{"compound": "Hf4C3N", "space_group": "No. 221", "system": "Ta at the Hf position (Ta(Hf)) (next to 6 C), 1 in 16", "method": "r2SCAN", "cell length a [Å]": 4.591, "average distance from the dopant site to its 6 nearest neighbors [Å]": 2.262, "volume change per atom [%]": -0.793}
{"compound": "CsRbIn2Te4", "space_group": "No. 5", "system": "Se at the Te position (Se(Te)) (site 2 of 2), 1 in 16", "method": "PBE", "remark": "doubtful: it includes the strain energy of another functional's geometry", "substitution energy E_sub [eV]": -0.36}